Simulation summary

PBE run on GaAlAs2 (Pmn21) finished: CBM effective mass = 0.06 m₀
PBEsol run on CdSeTeZn (Pmm2), uniaxial strain ε = -1% along [010] finished: CBM effective mass = 0.06 m₀